Cd2ZnS2Se (space group Imm2, no. 44) by TASK → calculated band-gap energy 2.62 eV
rutile (TiO2), -0.75% biaxial strain in the (100) plane by DFT-HSE06 → calculated lowest direct bandgap 3.366 eV; vs lab value: unstrained TiO2 (rutile, P42/mnm): smallest direct gap 3.2 eV
Pd2Ni6Ge7Si (space group Pm, no. 6), +1% biaxial strain in the (001) plane by DFT-r2SCAN → maximum first-shell bond length around nickel 2.928 Å, strain component in the direction normal to (001) -1.016 %
CuPt-ordered GaAlAs2 (space group R3m), +1.5% uniaxial strain along [0001] by GFN1-xTB (tight binding) → average volume per atom 23.0 Å³ per atom
SnSi3Ge4 (space group I-42m, no. 121), +3.6% shear strain between [001] and [110] by SevenNet-0 (machine-learned potential) (remark: without LO-TO splitting) → top zone-centre optical mode 336 cm^-1
intermetallic Li2CuIn (space group Fm-3m, no. 225) by DFT-PBE → lowest zone-center optical phonon frequency (negative if imaginary) 99.74 cm^-1
NaAu2N (space group P4/mmm) by DFT-PBEsol → cell parameter a 4.145 Å, cell length c 4.875 Å, density 8.544 g/cc, mean nearest-neighbour distance 2.164 Å
Zn2SeTe (space group P3m1), -1% biaxial strain in the (10-10) plane by DFT (LDA) (remark: doubtful: the gap is so narrow that the bands may be inverted) → harmonic mean of the directional hole effective masses 0.149 mₑ